DFT results

We ran HSE06 on a substitutional phosphorus impurity at the aluminum site in Ga7AlAs8 in F-43m, cubic (an ordered alloy) and found that its distance from the P atom to its nearest neighbour, As (charge +2) is 2.38 Å, its displacement of the P atom from the lattice site (charge +2) is 0.01 Å, its distance from the P atom to its nearest neighbour, As (charge 0) is 2.43 Å and its displacement of the P atom from the lattice site (charge 0) is 0.18 Å. We ran HSE06 on a substitutional phosphorus impurity at the gallium site in luzonite-type Ga3AlAs4 (an ordered alloy) and found that its distance from the P atom to its nearest neighbour, As (charge +2) is 2.37 Å, its displacement of the P atom from the lattice site (charge +2) is 0.01 Å, its distance from the P atom to its nearest neighbour, As (charge 0) is 2.48 Å, its displacement of the P atom from the lattice site (charge 0) is 0.00 Å, its distance from the P atom to its nearest neighbour, As (charge -1) is 2.37 Å and its displacement of the P atom from the lattice site (charge -1) is 1.17 Å.